DFT results

Task: estimate the DFT-r2SCAN result for an O atom (bonded to 3 In; 3.39 Å from the defect) at interstitial H (charge -1; as H on metal; nearest metals Ga at 1.6 Å, In at 2.3 Å, In at 3.0 Å, Ga at 3.4 Å and In at 3.5 Å) in amorphous ternary oxide containing indium and gallium in a mole ratio of 3 to 1 (remark: not checked against measurements; a learned potential made the glass; usually not the lowest form at this charge; includes a lasting rearrangement of the glass; without the cell's charged background, about 0.2 eV higher per unit of positive charge; with the core hole its sign may differ).
Answer: initial-state O 1s binding-energy shift (relative to its element's mean in the defect-free film) -0.29 eV and initial-state O 1s binding-energy shift (relative to the same atom without the defect) -0.01 eV